V_O near the interface of m-HfO<sub>2</sub> (001) over amorphous SiO<sub>2</sub>, at a depth of 0.6 Å in amorphous SiO<sub>2</sub> from interface 2, with 1 Hf and 1 Si nearest neighbors by HISS (remark: one site in one model; a metastable level in HSE06; not converged with the cell's size; the same calculation in HSE06 missed its lab check) => +2/+1 transition energy with respect to the valence-band top of monoclinic HfO<sub>2</sub> 4.64 eV